Calculated properties

compound; symmetry; system; method; remark; result
4H-SiC(0001) surface with 1 ML OH (one per outermost Si atom); -; ordered monolayer of the silanetriol C11H27NO3Si (O-H* + R-Si(OH)3 → O-Si(OH)2R* + H2O, R = 11-aminoundecyl), 3.49 molecules per square nanometre, with 2 in the computational cell; BEEF-vdW on rev-vdW-DF2 geometries; "this kind of calculation missed its lab check; on the hexagonally stacked one of this polytype's two terraces; such changes were mostly too negative; the silanes aren't cross-linked; the uncoated slab has two close forms, which differ in work function"; change in work function on coating (the step in the vacuum level, with no band bending) 0.30 eV
alpha-quartz SiO2; -; Hf_Si–N_O complex, charge +2, spin 1/2, about C1 symmetry, nucleus: Si with 3 O at 1.58 to 1.70 Å and 1 N at 1.80 Å, 1.8 Å from the atom with the most spin; hybrid DFT (HSE06); -; "net spin on the atom (in its Voronoi cell) 0.011 electrons; net s spin on the atom (in its PAW sphere) -0.002 electrons; net p spin on the atom (in its PAW sphere) -0.003 electrons; net d spin on the atom (in its PAW sphere) 0.005 electrons"
amorphous indium-gallium oxide (3:1 In:Ga); -; "In atom (bonded to 6 O; 3.59 Å from the defect) at an O vacancy (charge +2; the missing O was bonded to 2 In and 2 Ga; nearest metals Ga at 2.0 Å, Ga at 2.1 Å, In at 2.6 Å, In at 2.7 Å and In at 3.6 Å)"; DFT (r2SCAN); "such values missed their lab check, which had only other elements; a learned potential made the glass; the sign means little, as η is near 1"; "quadrupole coupling C_Q of ¹¹⁵In -128 MHz; field-gradient asymmetry η 0.92"
amorphous In-Ga-Zn oxide (In:Ga:Zn = 1:1:4); -; "Zn atom (bonded to 4 O; 3.89 Å from the defect) at an O vacancy (charge +2; the missing O was bonded to 4 Zn; nearest metals Zn at 1.9 Å, Zn at 2.0 Å, Zn at 2.2 Å, Zn at 2.5 Å and Zn at 3.4 Å)"; LAK on r²SCAN geometries; "such values missed their lab check; a learned potential made the glass; includes a lasting rearrangement of the glass"; quadrupole coupling C_Q of ⁶⁷Zn 12.1 MHz
amorphous 1:3:6 indium-gallium-zinc oxide; -; "O atom (bonded to 1 Ga and 3 Zn; 3.20 Å from the defect) at an O vacancy (charge +2; the missing O was bonded to 1 Ga and 3 Zn; nearest metals Zn at 2.3 Å, Zn at 2.5 Å, Zn at 2.6 Å, Ga at 2.8 Å and Zn at 3.2 Å)"; HSE06 on r²SCAN geometries; "such values missed their lab check; a learned potential made the glass; includes a lasting rearrangement of the glass"; quadrupole coupling C_Q of ¹⁷O -2.10 MHz
adsorbed Ni atom on free-standing monolayer 2H-WSe2 under 2% biaxial compressive strain; -; -; rev-vdW-DF2; not checked against measurements; formation energy when neutral (from fcc Ni) 2.19 eV
Si-I; -; Te_Si–C_i complex, total magnetization (μB): 1 for q = +1, 0 for q = 0; DD-r²SCAN; such values missed their lab check; "vertical emission energy if radiative (electron capture at charge +1) 0.46 eV; vertical photoionization energy (electron release from charge 0) 0.65 eV; vertical emission energy if radiative (hole capture at charge 0) 0.50 eV; vertical photoionization energy (hole release from charge +1) 0.69 eV"
Co(tmeda)Cl2 adsorbed on Si-terminated CoSi2(111) precovered with 8.1 H per nm²; -; 1.49 nm² cell, tmeda: tetramethylethylenediamine; rev-vdW-DF2; "an adsorbed state may be short-lived; it may split as it lands; the layer has a lower arrangement that the search missed"; "shortest bond from adsorbate Co to surface Co 2.33 Å; shortest bond from adsorbate Co to surface Si 2.38 Å; shortest bond from adsorbate N to surface Si 2.28 Å; shortest bond from adsorbate Cl to surface Si 2.27 Å; longest C-N bond length within the adsorbate 1.49 Å; C-C bond length within the adsorbate 1.53 Å"
amorphous 2:3:1 indium-gallium-zinc oxide; -; "O atom (neighbours Ga at 1.84 Å (which has 4 O), Ga at 1.87 Å (4 O), In at 2.17 Å (5 O); 2.86 Å from the defect) at an O vacancy (charge +2; the missing O was bonded to 2 Ga and 1 Zn; nearest metals Zn at 2.2 Å, In at 2.5 Å, Ga at 2.7 Å, Ga at 3.0 Å and Zn at 3.2 Å)"; DFT (r2SCAN); "not checked against measurements; a learned potential made the glass; without the cell's charged background, about 0.2 eV higher per unit of positive charge; with the core hole its sign may differ"; "initial-state O 1s binding-energy shift (relative to its element's mean in the defect-free film) 1.26 eV; initial-state O 1s binding-energy shift (relative to the same atom without the defect) 0.47 eV"
Ta4N3; I4/mmm; -; DFT (r2SCAN); -; "lattice constant a 4.386 Å; lattice constant c 8.591 Å"
gas-phase ligand exchange Ti(N(CH3)2)3Cp + Zn(C2H5)2 → Ti(N(CH3)2)2(C2H5)Cp + Zn(N(CH3)2)(C2H5); -; -; ωB97X-D3(BJ); -; "transition-state entropy at 298 K and 1 bar (relative to the separated reactants, singlet path) -230.3 J/(mol K); zero-point contribution to the transition-state enthalpy (relative to the separated reactants, singlet path) 5.3 kJ/mol"
bare hexagonal La2O3(0001); -; "surface O atom (bonded to 4 La; 1.0 Å below the adsorbate-free surface's top heavy atom) beside reacted acetylacetone (enol) (split into C5H7O2 (on La) and H (on O)), coverage 0.83 per nm²"; PBEsol ΔSCF on r²SCAN+rVV10 geometries; "its lab check passed, but had no case like this; the substrate's O line converged slowly; other products may be lower; a little less sure, as it converged slowly"; core-level O 1s binding-energy shift (relative to the substrate's own line) -0.13 eV
2H-AlN; -; Y_Al–Zn_Al complex, charge +1, spin 1, about C1 symmetry, nucleus: Al with 4 N at 1.87 to 1.91 Å, 4.34 Å from the atom with the most spin; DD-PBE0 on HSE06 geometries; -; "quadrupole coupling eQVzz/h of ²⁷Al 5.06 MHz; net spin on the atom (in its Voronoi cell) -0.003 electrons"
rhombohedral BaTiO3; R3m; point defect Fe_Ti; r²SCAN with HSE06 band edges; "less sure for a partly filled d or f shell; a charge may not be stable; the host's gap is unsure; this method missed its lab check"; "transition level above valence band (+2/+1) 0.81 eV; transition level below conduction band (+2/+1) 3.15 eV"
the reaction Rh(Me-amd)(CO)2* → Rh(Me-amd)(CO)* + CO* on Rh(111) precovered with 7.6 CO per nm²; -; 1.57 nm² cell, Me-amd: N,N'-dimethylacetamidinate; harmonic transition-state theory on rev-vdW-DF2; "this method missed its lab check on clean surfaces' barriers; any barrier to entering the layer is left out; may be too fast, as any rise to the separated fragments isn't counted"; log10 of the reaction probability per collision from the gas (300 °C, if the layer doesn't block it) 0.0
reaction Ni(Me-amd)2* → Ni(CH3NC(CH3)NCH2)(Me-amd)* + H* on Al/Ni-terminated NiAl(110) precovered with 1.8 CH3CH(CH2)CH3 per nm²; -; 1.64 nm² cell, Me-amd: N,N'-dimethylacetamidinate; optB88-vdW//rev-vdW-DF2; the same calculation in rev-vdW-DF2 missed its lab check on clean surfaces' barriers; "activation barrier from the adsorbed reactant 1.19 eV; energy of the transition state relative to the gas-phase reactant -2.67 eV; energy of the transition state less that on the clean surface, both relative to the gas -0.42 eV"